{"formula": "RaRhCuH6", "sg": "#57", "xc": "r2SCAN", "theoretical least direct gap [eV]": 0.46}